zinc blende Ga0.75Sc0.25N with compensating vacancies on 2.08% of the cation sites and compensating vacancies on 2.08% of the N sites, stress-free, one quasi-random Ga35Sc12N47 cell
functional: DFT-LDA
remark: not checked against measurements
total energy difference with respect to the wurtzite phase: 63.0 meV per formula unit

GaN in the NaCl (B1) structure containing 4.17% calcium and 4.17% zirconium on the metal sites, zero pressure, one Ga$_{44}$Ca$_{2}$Zr$_{2}$N$_{48}$ SQS
functional: r2SCAN+rVV10
remark: this method missed its lab check
total energy difference with respect to the wurtzite phase: 736.3 meV per formula unit